Calculated properties

rhombohedral Rh2PtNiAl4 in R-3m, no. 166, +3% shear strain between [1-100] and [0001]
functional: PBEsol+DMFT
maximum long-time d-shell magnetic moment in the paramagnetic phase: 0.118 μB
maximum instantaneous local moment of a d shell: 1.100 μB
effective mass enhancement: 1.157

cubic Ag6SbAsO8 in P23, no. 195
functional: TPSS
formation energy per atom: -0.54 eV per atom